crystal & symmetry & system & theory & bond length H-N (at the defect) [Å] & distance H···N (to the nearest acceptor that the defect's H faces) [Å] & net spin moment [μB] \\
\hline
wurtzite AlN & P6$_3$mc & H–vacancy defect pair ($\mathrm{H_{i}}$–$\mathrm{V_{Al}}$), charge -2, Cs symmetry & r²SCAN & 1.035 & 2.533 & 0 \\